We ran r2SCAN on the (011) Zr5Pd9P7 surface (space group No. 38) (top layer Zr (out of ZrPdP), then Pd) and found that its work function φ is 3.9 eV.

We ran CCSD(T) embedded in RPA+ on Sn diffusing interstitially in aluminium arsenide (charge state 0) (remark: The region's orbitals weren't clearly set apart from the rest in both structures, so the two regions may not be alike) and found that its E_mig for diffusion in three dimensions is 0.76 eV.

When the (100) Lu3Cu4Si4 surface (space group No. 71) (top layer Lu3Cu4Si4, then Lu3Cu4Si4) is calculated with r2SCAN, the outward relaxation of surface Lu atoms relative to the slab center is 0.00 Å, the outward relaxation of surface Si atoms relative to the slab center is 0.08 Å and the outward relaxation of surface Cu atoms relative to the slab center is -0.15 Å.

We ran r2SCAN+U on the (001) Ruddlesden–Popper Sr2FeO3F surface (top layer F, then Sr) and found that its E_surf is 0.6 J m⁻².

When the (110) surface of CaIn (space group Pm-3m) (ending in CaIn over CaIn) is calculated with r2SCAN, the outward relaxation of surface Ca atoms relative to the slab center is 0.26 Å and the outward relaxation of surface In atoms relative to the slab center is -0.12 Å.

When Al on the Ge site in chalcopyrite magnesium germanium diphosphide (in the growth that favours it most) is calculated with r2SCAN with HSE06 band edges, the defect formation enthalpy with the Fermi energy at midgap is 0.44 eV.

When a randomly substituted solid solution of Ba3V0.5As1.5O8 (space group No. 166) is calculated with r2SCAN, the volume per atom is 16 Å3/atom.

We ran r2SCAN+rVV10 on AgSeO3 (space group No. 11) and found that its energy per unit area required to peel a layer from the bulk is 32.9 meV/Å², its energy of exfoliation is 65 meV per atom, its N(EF) of the monolayer is 0.40 per eV per atom, its single-layer work function Φ is 6.05 eV and its monolayer total magnetic moment is 0.45 μB per formula unit.